{"formula": "orthorhombic As2 B5 P1 Sb2", "sg": "Imm2, No. 44", "xc": "r2SCAN", "mass density [g/cm^3]": 5.342, "mean nearest-neighbour distance [Å]": 2.069, "unit-cell edge length a [Å]": 3.472, "b lattice parameter [Å]": 17.34, "c-axis length [Å]": 4.941, "avg. NN distance at the B site (4 neighbors) [Å]": 2.134}
{"formula": "Ca4Sn2Se5S", "sg": "C2", "xc": "r2SCAN", "mass density [g/cm^3]": 4.339, "mean nearest-neighbour distance [Å]": 2.927, "unit-cell edge length a [Å]": 7.270, "b lattice parameter [Å]": 12.67, "c-axis length [Å]": 7.269, "conventional unit cell angle β [degrees]": 109.5}
{"formula": "triclinic Al1 As1 In3 N2 P1", "sg": "P1, No. 1", "xc": "r2SCAN", "mass density [g/cm^3]": 5.527, "mean nearest-neighbour distance [Å]": 2.145, "unit-cell edge length a [Å]": 5.328, "b lattice parameter [Å]": 5.451, "c-axis length [Å]": 6.386, "mean separation ⟨d⟩ between indium and its 2 closest neighbors [Å]": 2.213}
{"formula": "Lu2PdAg", "sg": "P4/mmm", "xc": "PBEsol", "mass density [g/cm^3]": 11.42, "mean nearest-neighbour distance [Å]": 2.961, "unit-cell edge length a [Å]": 3.423, "c-axis length [Å]": 7.003, "avg. NN distance at the Lu site (14 neighbors) [Å]": 3.186}
{"formula": "monoclinic Ge3 S2 Sn3 Te4", "sg": "Cm, No. 8", "xc": "PBEsol", "mass density [g/cm^3]": 6.018, "b lattice parameter [Å]": 4.181, "conventional unit cell angle β [degrees]": 108.9, "mean separation ⟨d⟩ between sulfur and its 3 closest neighbors [Å]": 2.686}
{"formula": "orthorhombic Ag2 Br1 F3 Pd1", "sg": "Amm2, No. 38", "xc": "PBEsol", "mass density [g/cm^3]": 6.287, "mean nearest-neighbour distance [Å]": 2.181, "unit-cell edge length a [Å]": 3.555, "b lattice parameter [Å]": 7.032, "c-axis length [Å]": 9.699, "avg. NN distance at the Ag site (6 neighbors) [Å]": 2.597}
{"formula": "Sn3Pb3Si4Ge2", "sg": "Cm", "xc": "r2SCAN", "mass density [g/cm^3]": 5.929, "mean nearest-neighbour distance [Å]": 2.533, "unit-cell edge length a [Å]": 7.540, "b lattice parameter [Å]": 12.93, "c-axis length [Å]": 7.543, "conventional unit cell angle β [degrees]": 109.8}
{"formula": "orthorhombic Be3 Mg1 S2 Te2", "sg": "Amm2, No. 38", "xc": "r2SCAN", "mass density [g/cm^3]": 3.761, "mean nearest-neighbour distance [Å]": 2.278, "unit-cell edge length a [Å]": 3.823, "b lattice parameter [Å]": 7.892, "c-axis length [Å]": 10.85, "avg. NN distance at the Be site (4 neighbors) [Å]": 2.328}
{"formula": "rhombohedral Cl6 Sn1 Zn1", "sg": "R-3, No. 148", "xc": "r2SCAN", "mass density [g/cm^3]": 3.550, "mean nearest-neighbour distance [Å]": 2.465, "unit-cell edge length a [Å]": 6.182, "c-axis length [Å]": 16.82, "avg. NN distance at the Cl site (2 neighbors) [Å]": 2.468}
{"formula": "monoclinic Cd1 Cl2 Mn1", "sg": "C2/m, No. 12", "xc": "PBEsol", "mass density [g/cm^3]": 4.040, "mean nearest-neighbour distance [Å]": 2.726, "unit-cell edge length a [Å]": 5.989, "b lattice parameter [Å]": 3.515, "c-axis length [Å]": 9.529, "conventional unit cell angle β [degrees]": 102.5}
{"formula": "Ta2V2Si4SbP3", "sg": "I4mm", "xc": "r2SCAN", "mass density [g/cm^3]": 7.288, "mean nearest-neighbour distance [Å]": 2.539, "unit-cell edge length a [Å]": 4.849, "c-axis length [Å]": 15.33, "mean separation ⟨d⟩ between antimony and its 4 closest neighbors [Å]": 2.686, "mean separation ⟨d⟩ between phosphorus and its 4 closest neighbors [Å]": 2.616}
{"formula": "tetragonal Ca1 Ga4 Ti2", "sg": "I4/mmm, No. 139", "xc": "r2SCAN", "mass density [g/cm^3]": 5.550, "mean nearest-neighbour distance [Å]": 2.733, "unit-cell edge length a [Å]": 6.849, "c-axis length [Å]": 5.290, "avg. NN distance at the Ca site (4 neighbors) [Å]": 2.911}